| Compound | Space group | Case | Method | Remark | Result |
|---|---|---|---|---|---|
| SnSiS3 | P21/c | (010) surface, ending in Sn over S and S, from the bulk band edges | r2SCAN+rVV10 | - | ionization potential 5.07 eV |
| sodium tetrafluoroaluminate | No. 63 | (100) facet, NaAlF<sub>4</sub> termination above NaAlF<sub>4</sub>, from the bulk band edges | r2SCAN | - | ionization potential 8.46 eV |
| ZrMo2O8 | C2/m | Nb on Zr's site | r2SCAN+rVV10 with HSE06 band edges | - | unpaired electrons (charge +1) 0.00; unpaired electrons (charge 0) 1; unpaired electrons (charge -1) 2 |
| ErCuS2 | Pnma | Sm on Er's site, in the growth that favours it most | r2SCAN with HSE06 band edges | - | formation energy with Fermi level in mid gap 0.22 eV |
| hafnium oxide | No. 137 | europium substitutional on hafnium, in the growth that favours it most | r2SCAN with HSE06 band edges | further charges may be stable | formation energy with Fermi level in mid gap -0.22 eV |
| Th2Zn17-type Co<sub>17</sub>Y<sub>2</sub> | - | (10-11) facet, Co termination above YCo<sub>2</sub> | r2SCAN | - | work function 3.94 eV |
| ordered Sc<sub>2</sub>Se<sub>0.5</sub>S<sub>2.5</sub> | No. 12 | hydrogen at an interstitial site | HSE06 | - | transition level above valence band (+1/0) 0.97 eV; transition level below conduction band (+1/0) 0.02 eV |
| ordered AlSb<sub>0.125</sub>As<sub>0.875</sub> | No. 216 | (100) facet, half a plane of Al termination above SbAs<sub>3</sub>, from the bulk band edges | HSE06 | - | electron affinity 3.83 eV |
| In<sub>2</sub>AuPdBa | No. 129 | (101) facet, Au termination above In | r2SCAN | - | outer atoms move out from slab middle (Au) -0.33 Å |
| Sr2GaSbO6 | I4/m | O vacancy, site 4e at 0 0 0.25 | r2SCAN with HSE06 band edges | further charges may be stable | emission width at 300 K (hole capture at charge +1) 0.68 eV |
| AgCuAl2Te4 | I-42m | N on Te's site, in the growth that favours it most | r2SCAN+rVV10 with HSE06 band edges | - | formation energy with Fermi level at valence band top (charge 0) 3.28 eV; formation energy with Fermi level at valence band top (charge -1) 3.35 eV |
| K<sub>3</sub>CO<sub>3</sub>F | No. 167 | fluorine vacancy | r2SCAN with HSE06 band edges | - | transition level above valence band (+1/0) 3.83 eV; transition level below conduction band (+1/0) 2.04 eV; transition level above valence band (0/-1) 5.77 eV; transition level below conduction band (0/-1) 0.10 eV |
| bixbyite dysprosium oxide | - | (110) facet, Dy termination above Dy<sub>2</sub>O<sub>6</sub>, Dy, DyO<sub>2</sub>, O, 2 Dy, O, DyO<sub>2</sub> and Dy<sub>3</sub>O<sub>6</sub>, from the bulk band edges | r2SCAN | 4f levels left out | electron affinity 0.64 eV |
| ordered BaSe<sub>0.5</sub>S<sub>0.5</sub> | No. 166 | barium vacancy | r2SCAN+rVV10 with HSE06 band edges | further charges may be stable | zero phonon line (electron capture at charge -1) 1.94 eV; relaxation energy (electron capture at charge -1) 0.45 eV; mean phonon energy (electron capture at charge -1) 17 meV; lower bound on the Huang Rhys factor (electron capture at charge -1) 25.9; classical barrier to nonradiative capture (electron capture at charge -1) 1.25 eV; emission peak if radiative (electron capture at charge -1) 1.49 eV |
| La2Si2O7 | C2/m | (31-1) surface, ending in Si over LaO, from the bulk band edges | r2SCAN | - | ionization potential 5.96 eV |
| PtLa<sub>2</sub>O<sub>2</sub> | No. 139 | (103) facet, O termination above La | r2SCAN | - | filled surface states above valence top 0.30 eV; tensile surface stress averaged over directions 1.4 N/m |
| MgPbGe<sub>2</sub>Cl<sub>8</sub> | No. 2 | - | r2SCAN+rVV10 | - | nearest neighbours (Ge–Cl) 2.34 Å; nearest neighbours (Mg–Cl) 2.45 Å; nearest neighbours (Pb–Cl) 2.85 Å |
| Mg<sub>2</sub>Na<sub>14</sub>Te<sub>9</sub> | No. 147 | nitrogen substitutional on tellurium, site 6g at 0.05 0.69 0.66, in the growth that favours it most | r2SCAN+rVV10 with HSE06 band edges | - | formation energy with Fermi level in mid gap 4.32 eV |
| ScY<sub>2</sub>N<sub>3</sub> | No. 164 | (10-10) facet, YN termination above ScN | r2SCAN | - | filled surface states above valence top 0.31 eV; tensile surface stress averaged over directions -1.7 N/m |
| Ru<sub>1−x</sub>Ag<sub>x</sub> (x = 0.75) | No. 194 | random solid solution | r2SCAN | - | volume 16.5 Å³ per atom |
| LiAlTe2 | I-42d | self-trapped electron | r2SCAN+rVV10 | no self-trapped carrier was found | trapping energy 0.00 eV |
| Al2Si2O7 | C2/c | - | r2SCAN with HSE06 band edges | only lower bounds | p type limit above valence band 1.20 eV; n type limit below conduction band 1.59 eV |
| SrBa<sub>2</sub>SeO<sub>6</sub> | No. 225 | interstitial oxygen, in the growth that favours it most | r2SCAN with HSE06 band edges | further charges may be stable | formation energy with Fermi level at valence band top (charge 0) 2.70 eV; formation energy with Fermi level at valence band top (charge -1) 6.19 eV; formation energy with Fermi level at valence band top (charge -2) 9.74 eV |
| HfBa<sub>4</sub>O<sub>6</sub> | No. 167 | (01-12) facet, half a plane of Ba termination above O, from the bulk band edges | r2SCAN | - | electron affinity -0.98 eV |